Calculated properties

Q: What does DFT-PBEsol give for the AlIn₃As₂Sb₂/InAs heterostructure with a cation-first interface and +0.8% strain in InAs?
A: The size of the barrier's strain is 1.14 %.

Q: What does our DFT code (r²SCAN) give for a crystal of SnSe grown at anion share 1 and a temperature of 200 °C, with sodium doping of 10^19 per cm³ (remark: in holes, at the solubility limit)?
A: The log10 of the doping limit per cm³ is 19.57.

Task: estimate the DFT (r2SCAN) result for Ba₂MnIrSi₂ (space group P4̄m2) (remark: the magnetic order is undecided).
Answer: largest atomic moment 3.05 μB, magnetisation 0.19 T, size of the spin polarisation at Fermi level 18 % and lead of parallel spins over the best other order 1 meV per magnetic atom

Q: What does DFT-PBE give for a La₂Ru(011) slab (space group Pnnm) (remark: perhaps lowered by a distortion)?
A: The surface energy is 0.72 J/m2.

Q: What does DFT (r2SCAN) give for a BaAu₂(112̄2) slab (space group P6/mmm)?
A: The surface energy is 0.58 J/m2.

Task: estimate the VASP (PBE) result for germanium in silicon (001) strained by +1% and exposed to tellurium at Δμ = −0.3 eV.
Answer: surface energy 0.410 J/m², distance to a phase boundary 0.80 eV and segregation energy -0.0251 eV

Q: What does DFT (r2SCAN) give for B-Ta₂O₅?
A: The magnetic moment is 0.00 μB/atom.

Q: What does DFT (r2SCAN) give for NbMnSb (space group F-43m)?
A: The magnetic moment is 0.33 μB/atom.

Task: estimate the DFT code (r²SCAN) result for WS2, doped with 10^20.5 cm⁻³ Ta, grown at 950 °C with anion share 0.3 and 10^−3.5 bar of hydrogen, annealed at 425 °C (remark: hydrogen from H2 or its compound with the anion, whichever gives it the lower chemical potential).
Answer: log10 of the holes per cm³ 20.50 and supersaturation -0.152 eV

Task: estimate the DFT (r2SCAN) result for TiTa₃Cu₂ (space group P4mm).
Answer: volume 15.7 Å³/atom

Q: What does our DFT code (PBEsol) give for Si: silicon with 2 B added and 3 Si removed, in charge state −1, structure 745c97?
A: The energy from the start is -0.31 eV.

Task: estimate the r²SCAN+rVV10 result for a Zr₂TlC(101̄2) slab (space group P6₃/mmc).
Answer: surface energy 2.11 J/m2